First-principles data

According to B2GP-PLYP-D3(BJ)//ωB97X-D3(BJ), dissociative electron ionisation of isolated SnH3(NCO) (products: SnH3, NCO⁺, 2 e⁻) (remark: not checked against measurements) has a 0 K thermochemical limit for the reaction of 15.73 eV.
At the PBE0-D3(BJ)//ωB97X-D3(BJ) level, electron-impact cracking of CHF3 gas to CF3⁺ + H + 2e⁻ shows a 0 K thermochemical limit for the reaction of 13.40 eV.